Calculations on orthorhombic AgC₆F₅ ((pentafluorophenyl)silver(I)) [Cmcm] with r2SCAN+rVV10 yield a chain–chain binding energy E_bind of 252 meV/Å. With r2SCAN+rVV10, we obtain for monoclinic AsS₂ [P2₁] a chain–chain binding energy E_bind of 216 meV/Å.